Computed values

Crystal	Case	Functional	Remark	Gibbs energy change ΔG for forming the prereaction complex from the separated reactants at 25 °C [kJ mol⁻¹]	ΔG‡(TS1) vs. separated reactants (Mo–F formation, 25 °C) [kJ mol⁻¹]	G_rel of the intermediate after coordination of a new non-water ligand to the metal and before bond cleavage (25 °C, reference: separated reactants) [kJ mol⁻¹]	Gibbs energy of the second transition state relative to the separated reactants (Mo-F forms, Mo-O breaks and H transfer, 25 °C) [kJ/mol]	Free energy of the product complex with respect to the isolated reactants at 25 °C [kJ mol⁻¹]
the aqueous cleavage of the Mo-O bond of MoO2(OH)-OMoO2OH (a cluster model of MoO3) by HF2⁻	no further explicit waters, etchant at 1 mol/L, a path on which the metal first binds the new group	r2SCAN-D4/SMD//B3LYP-D4	this method missed its lab check; includes the metal's uptake of water; the metal may hold too few waters; with so few waters the separated reactants lie too high, so the etchant seems too reactive; forms with a further bridge, which can be much lower, were left out	-34.2	-21.7	-38.4	-33.6	-45.1